r²SCAN predicts that the P–Ti complex (P_C–Ti_Si) in 4H-SiC [P63mc, No. 186] (in its lowest form at each charge) (remark: not checked against measurements) has a charge-state +1 relaxation volume, Fermi level pinned to the valence band edge of 15.5 Å3, a relaxation volume in charge state +1 with the Fermi level at the conduction band minimum of 15.9 Å3, a biaxial strain coefficient of the formation energy ((001) plane, tensile strain positive) in charge state +1, Fermi energy at the valence-band maximum of -581 meV/% and a dE^f/dε under [100] uniaxial tension, charge state +1, EF = EV of -232 meV/%.